crystal; space group; case; method; remark; result
diamond cubic silicon; Fd3̄m, No. 227; Bi_Si-Pt_Si associate, net magnetization 1 μB (q = 0), 0 μB (q = -1), metastable geometry for q = -1; r²SCAN; "the spin is unsure; such energies were too low in their lab check"; "vertical photoionization energy (electron release from charge -1) 0.16 eV; vertical emission energy if radiative (hole capture at charge -1) 0.61 eV; vertical photoionization energy (hole release from charge 0) 0.73 eV"
rutile titanium dioxide; -; point defect W_Ti, total magnetic moment 1 μB for q = +1 and 2 μB for q = 0; HSE; "depends on the cell's size; such energies were too low in their lab check"; vertical photoionization energy (electron release from charge 0) 1.23 eV
HfZrO4; Pc; Sr on Hf's site, net spin 1 μB at charge -1 and 0 μB at charge -2; HISS; "one charge is never the lowest (negative U); the host also self-traps holes; such values missed their lab check"; vertical photoionization energy (hole release from charge -1) 3.27 eV
bixbyite In2O3; Ia-3; Ru on In's site, on the In site with 6 O neighbours at a mean 2.18 Å, net spin 2 μB at charge +1 and 1 μB at charge 0; r²SCAN; "one charge would lose its carrier to a band; such energies were too low in their lab check"; vertical photoionization energy (electron release from charge 0) 0.29 eV
m-hafnium oxide; -; In_Hf-Hᵢ associate, net magnetization 1 μB (q = -1), 0 μB (q = -2), metastable geometry for q = -2; r²SCAN; "one charge is never the lowest (negative U); the pair isn't bound at some charges; one charge would lose its carrier to a band; such energies were too low in their lab check"; vertical photoionization energy (electron release from charge -2) 0.27 eV
ceria (CeO₂); -; point defect V_O, total magnetic moment 1 μB for q = +1 and 2 μB for q = 0; DD-r2SCAN; such values missed their lab check; "vertical photoionization energy (electron release from charge 0) 1.09 eV; vertical emission energy if radiative (hole capture at charge 0) 2.51 eV"
orthorhombic disilicon dinitride oxide; Cmc2₁, No. 36; point defect Cr_Si, total magnetic moment 3 μB for q = -3 and 4 μB for q = -4; r²SCAN; "one charge is never the lowest (negative U); the same atoms are lower as another defect; the spin is unsure; an unsure charge correction; one charge would lose its carrier to a band; such energies were too low in their lab check"; "vertical photoionization energy (electron release from charge -4) 0.77 eV; vertical emission energy if radiative (hole capture at charge -4) 4.86 eV"
zinc-blende ZnS; -; point defect V_S, total magnetic moment 0 μB for q = 0 and 1 μB for q = -1; HISS; such values missed their lab check; "vertical photoionization energy (electron release from charge -1) 1.32 eV; vertical emission energy if radiative (hole capture at charge -1) 2.60 eV"